Calculated properties

## CS2 in P42/mnm, at 2 GPa
vdW-DF3-opt1 results
atomic volume: 21.1 Å3/atom

## InCuMg₂S₄ in No. 121
DFT (PBEsol) results
VRH shear modulus G: 20.99 GPa
isotropic Young's modulus in the Voigt–Reuss–Hill (VRH) scheme: 56.94 GPa
elastic constant C11: 81.72 GPa
elastic constant C12: 59.78 GPa
elastic constant C13: 57.54 GPa

## Ni₂Co₃Rh in No. 38, (001)-plane biaxial strain: +2.4%
optB88-vdW results
mean density of states in a window of roughly ±0.2 eV centred on E_F: 0.934 states/eV per atom
spin polarisation near the Fermi level: -55.09 %
maximum site-projected spin moment: 1.746 μ_B

## K2TlPO4 in Imm2, +0.75% biaxial strain in the (001) plane
HSE06 hybrid DFT results
largest O–ligand distance in the first coordination shell: 1.553 Å
out-of-plane strain normal to (001): -0.432 %

## CsLi2AsO4 in I-42m
MACE-MPA-0+D3(BJ) (machine-learned potential) results
atomic volume: 14.8 Å3/atom

## Ag₂Co₅Ir in No. 38
HISS results
mean density of states in a window of roughly ±0.2 eV centred on E_F: 0.321 states/eV per atom
spin polarisation near the Fermi level: -40.79 %
maximum site-projected spin moment: 2.099 μ_B

## Nb₆HfC₂N₅ in No. 44
PET-MAD-S 1.6 (machine-learned potential) results
atomic volume: 11.2 Å3/atom

## HfMnCu₂S₄ in No. 42
DFT (PBEsol) results
crystallographic density D_x: 5.250 g/cc
mean nearest-neighbour distance: 2.301 Å
a: 7.620 Å
length of lattice vector b: 7.633 Å
c-axis length: 10.63 Å
average nearest-neighbor distance at the 4-coordinate Hf site: 2.401 Å

## GaZnV in No. 194
DFT (PBEsol) results
mean density of states in a window of roughly ±0.2 eV centred on E_F: 0.625 states/eV per atom
spin polarisation near the Fermi level: 43.72 %
maximum site-projected spin moment: 0.972 μ_B

## pyrochlore Sc₂Ge₂O₇, with the lattice vectors of Sc₂Ti₂O₇
HSE06 hybrid DFT results
calculated smallest direct gap: 5.336 eV

## AlAg₂MgBa in No. 119
r2SCAN meta-GGA results
atomic volume: 25.0 Å3/atom

## AlInZrNb in No. 99
MVS results
mean density of states in a window of roughly ±0.2 eV centred on E_F: 0.518 states/eV per atom